DFT results

Fe4AlGe (P3m1, trigonal) / r2SCAN+rVV10 / net spin moment 1.54 μ_B/atom
LaY3Sc4O12 (Pm, monoclinic) / HSE06 / ΔH_f -3.69 eV atom⁻¹
Cu2MoO4 (1 1 5) surface (Fddd, orthorhombic) / r2SCAN+U (remark: perhaps lowered by a distortion) / surface energy γ 0.25 J/m2
Co4Zn (I4/m, tetragonal) / r2SCAN / elastic shear modulus 72 GPa / Young's modulus of elasticity 192 GPa
Lu2Ni2In (0 1 0) surface (Cmmm, orthorhombic) / the study of adsorption in the RPA (on RPBE's orbitals and structures) / RPA energy of atop CO relative to its most stable non-atop site 0.23 eV
L12 YPt3 (1 1 1) surface / r2SCAN / work function φ 4.35 eV
chalcopyrite AgGaSe2 (1 1 0) surface / r2SCAN+rVV10 / CBM depth below vacuum (semi-local functional) 4.82 eV / VBM depth below vacuum (semi-local functional) 5.66 eV
CaIrO3-type MgGeO3, sodium interstitial (Na_i) / the study of a defect (r2SCAN, against HSE06's band edges, with one trapped carrier's self-interaction removed) / defect formation energy E_f (E_F at midgap, most favorable chemical potentials) 4.50 eV / ΔE_f of the interstitial (E_F at mid-gap, μ of the pure element) 2.51 eV
BaSn2O5 (Cmce, orthorhombic) / HSE06 / min[E_CB2(k) − E_CB1(k)] for k near the CBM (HSE06, up to 5 eV) 0.75 eV
Cs2CaH4 (I4/mmm, tetragonal) / an optimally tuned hybrid (PBE-based, with a spin-orbit correction) / min. direct gap minus E_g (optimally tuned hybrid DFT) 0.03 eV
MgAg7Zn4 (P-1), (001) surface / RPA, on RPBE's structures (remark: relaxed again to a volume 8% larger than its try's) / E_ads^RPA(CO) 0.04 eV
SrCaMgP2 (Cmc21, orthorhombic) / r2SCAN / net spin moment 0.00 μ_B/atom
ErPd2Ge (2 1 1) surface (Pnma, orthorhombic) / r2SCAN / surface energy γ 1.36 J/m2
La6UO12 (R-3, rhombohedral) / HSE06 / calculated smallest valence-to-conduction band separation at the same k-point 3.76 eV / calculated band gap including spin-orbit coupling 3.61 eV
B2 MnNi (Pm-3m, cubic), neutral vacancy on the nickel sublattice (V_Ni), μ_Ni at the Ni-rich limit / r2SCAN / E_form 1.10 eV
Pb15CrTe16 (Im-3m, cubic) / HSE06 / density 7.95 g cm⁻³ / energy above the convex hull of competing phases 27 meV atom⁻¹
LaAu4In2 (0 0 1) surface (I4/mmm, tetragonal) / r2SCAN / surface energy γ 0.79 J/m2
Mg7Hg4Zn4SnS16 (0 0 1) surface (I-4, tetragonal) / r2SCAN / surface energy γ 0.57 J/m2
Y4Te3Se4 (C2/m) / r2SCAN+rVV10 / net spin moment 0.00 μ_B/atom
HfTaC2 (10-14) surface (R-3m, rhombohedral) / r2SCAN (remark: on (10−14), N next to Hf, H to C) / adsorption energy ΔE_ads of NH3 dissociated into neighboring fragments, calculated with r2SCAN -0.36 eV
Y2AuTe (Cmcm) / r2SCAN+rVV10 / net spin moment 0.00 μ_B/atom
β-Al2TiO5 (Cmcm) / G0W0 from r2SCAN / calculated min. direct gap (G0W0, incl. SOC) 5.96 eV / calculated energy difference between the lowest direct and fundamental quasiparticle gaps (G₀W₀ including spin–orbit coupling) 0.23 eV
Ga4GeSb2Te (I-4, tetragonal) / r2SCAN+rVV10 / average surface energy γ_avg of the Wulff particle 0.74 J/m2 / Wulff shape flatness 1 / elongation of the equilibrium crystal habit 1.032 / Wulff shape sphericity Ψ 0.94 / formation energy E_f of 5 nm NPs -0.051 eV atom⁻¹
Ti6ON (11-23) surface (P-31c, trigonal) / r2SCAN / work function φ 3.47 eV
CuMg2InSe4 (Cm, monoclinic) / a search for surface states (r2SCAN) (remark: may differ on a face or cut of like energy) / calculated extent of unoccupied surface states into the band gap 0.00 eV / calculated in-gap extent of occupied surface states above the bulk VBM 0.00 eV / calculated total in-gap energy width of surface states 0.00 eV
Sr7YCu8O16 (I4/mmm, tetragonal) / r2SCAN+U / elastic shear modulus 71 GPa / Young's modulus of elasticity 179 GPa
AlAsO3 (R-3, rhombohedral), scheme: MBD-FI, parts: layers / HSE06 without dispersion (on r2SCAN+rVV10's structures) / exfoliation energy (HSE06, no vdW correction) -3.3 meV/Å²
Hg(C5H3N6)2·2H2O (P21/c) / r2SCAN+rVV10 / ΔH_f -0.01 eV atom⁻¹
Mg2Sn2AsP3 (C2), (100) surface / r2SCAN+rVV10 / surface energy γ 0.96 J/m2
HoNiIn (P-62m, hexagonal), spin polarisation off / r2SCAN / cell volume per atom 19.6 Å³/atom
LuCo3 (Pm-3m) / r2SCAN / cell volume per atom 13.8 Å³/atom
Mg16OS15 (2 1 1) surface (I-43m, cubic) / r2SCAN (remark: may be polar) / surface energy γ 1.04 J/m2